When Al1 Mg1 Sn2 Sr1 [No. 119] is calculated with r2SCAN meta-GGA, the basal-plane ρe-ph at 300 K is 66.78 micro-ohm cm, the c-axis resistivity due to electron-phonon scattering at 300 K is 26.53 micro-ohm cm, the EPC constant λ is 0.620 and the electronic MFP λe (T = 300 K) is 5.522 nm. When Nb3 Ni2 [No. 139] is calculated with r2SCAN meta-GGA, the basal-plane ρe-ph at 300 K is 22.30 micro-ohm cm, the c-axis resistivity due to electron-phonon scattering at 300 K is 46.92 micro-ohm cm, the EPC constant λ is 0.614 and the electronic MFP λe (T = 300 K) is 4.161 nm. When Ir2 Y3 Zn1 [No. 123] is calculated with r2SCAN meta-GGA (remark: doubtful: the k-mesh, or the interpolation on it, may be too coarse), the basal-plane ρe-ph at 300 K is 13.00 micro-ohm cm and the c-axis resistivity due to electron-phonon scattering at 300 K is 28.19 micro-ohm cm. When L11 PdAg [R-3m] is calculated with GGA-PBEsol, the basal-plane ρe-ph at 300 K is 3.046 micro-ohm cm, the c-axis resistivity due to electron-phonon scattering at 300 K is 2.284 micro-ohm cm, the EPC constant λ is 0.130 and the electronic MFP λe (T = 300 K) is 42.81 nm. We ran r2SCAN meta-GGA on Al3 Pt1 Ru2 [No. 123] and found that its basal-plane ρe-ph at 300 K is 6.664 micro-ohm cm, its c-axis resistivity due to electron-phonon scattering at 300 K is 9.133 micro-ohm cm and its electronic MFP λe (T = 300 K) is 20.40 nm. When Nb1 Pt1 Ru2 [No. 123] is calculated with r2SCAN meta-GGA, the basal-plane ρe-ph at 300 K is 10.97 micro-ohm cm, the c-axis resistivity due to electron-phonon scattering at 300 K is 12.96 micro-ohm cm, the EPC constant λ is 0.407 and the electronic MFP λe (T = 300 K) is 9.604 nm. We ran GGA-PBEsol on Cu1 Ge1 La1 [No. 187] and found that its basal-plane ρe-ph at 300 K is 47.92 micro-ohm cm, its c-axis resistivity due to electron-phonon scattering at 300 K is 84.94 micro-ohm cm, its EPC constant λ is 0.404 and its electronic MFP λe (T = 300 K) is 6.124 nm. When ZrAgAl2 [P4/mmm] (on the lattice of ZrCuAl2) is calculated with GGA-PBEsol, the basal-plane ρe-ph at 300 K is 12.55 micro-ohm cm, the c-axis resistivity due to electron-phonon scattering at 300 K is 9.200 micro-ohm cm, the EPC constant λ is 0.225 and the electronic MFP λe (T = 300 K) is 13.66 nm.